Simulation summary

We ran r2SCAN+rVV10 on an m-ZrO2 (110) slab in vacuum (P21/c, 7 cation layers) (bare surfaces) (remark: not checked against measurements) and found that its mean bond distance from O to its 2 nearest-neighbor cations at the surface where the vacuum level is higher is 2.02 Å, its mean net atomic charge from Bader analysis for oxygen bonded to 2 cations at the surface with the higher vacuum energy level is -1.26 e, its mean bond distance from O to its 3 nearest-neighbor cations at the surface where the vacuum level is higher is 2.18 Å and its mean net atomic charge from Bader analysis for oxygen bonded to 3 cations at the surface with the higher vacuum energy level is -1.34 e.
When one Cu atom filling a single Si vacancy 5.4 Å beneath the Sc-terminated (010) facet of ScSi (axes c < a < b) is calculated with rev-vdW-DF2 (remark: this method missed its lab check on pure metals; run without spin, though it may be magnetic), the substitution energy of Cu for Si relative to bulk Cu and bulk Si is 1.28 eV.